DFT results

Calculations on Rb2LiBiCl6 (P4/mmm, #123) with PBE+D3(BJ) yield a m_e* of 0.20 m_e.

With PBE, we obtain for Bi2FeAlO6 (R-3, #148) (+2% biaxial strain in the (0001) plane) (remark: doubtful) a m_e* of 3.57 m_e.